## zinc-blende Ge0.5Si0.5, calcium replacing germanium (Ca_{Ge}), ordered model, charge -2, Ca relaxed off the site
r2SCAN results
distance r(Ca–Si) to the 3 nearest Si atoms adjacent to Ca or to its site before relaxation: 2.82 angstrom
calcium–silicon separation for the 4th closest Si in the combined coordination environment of Ca and its unrelaxed site: 2.89 angstrom